Computed values

## La8N4S3Se3 (space group Pm)
GGA-PBE results
reciprocal of the direction-averaged inverse hole effective mass: 1.076 m_0

## SnSiO$_4$ (space group Pc)
r²SCAN results
remark: doubtful
reciprocal of the direction-averaged inverse hole effective mass: 4.483 m_0

## Ga$_2$PAs (space group P3m1)
LDA results
reciprocal of the direction-averaged inverse hole effective mass: 0.159 m_0

## 3C-GeC
GGA-PBEsol results
reciprocal of the direction-averaged inverse hole effective mass: 0.339 m_0

## Li2ZnTiH8 (space group P-1), +3% uniaxial strain along [001], other dimensions held
GGA-PBEsol results
reciprocal of the direction-averaged inverse hole effective mass: 1.165 m_0
E$_{strained}$ − E$_{unstrained}$: 0.218 meV/atom
applied uniaxial stress (σ > 0 for tension): 0.643 GPa

## Li$_5$PS$_4$Cl$_2$ (space group Amm2)
r²SCAN results
reciprocal of the direction-averaged inverse hole effective mass: 1.480 m_0

## CdMnZnS3 (space group Imm2), +1.5% biaxial strain in the (001) plane, other dimensions held
GGA-PBEsol results
remark: doubtful
reciprocal of the direction-averaged inverse hole effective mass: 2.418 m_0

## MgZn$_4$O$_5$ (space group R3m), +3% biaxial strain parallel to (0001), zero out-of-plane strain
GGA-PBE results
reciprocal of the direction-averaged inverse hole effective mass: 0.513 m_0
E$_{strained}$ − E$_{unstrained}$: 18.91 meV/atom
mean biaxial stress (tension positive): 7.941 GPa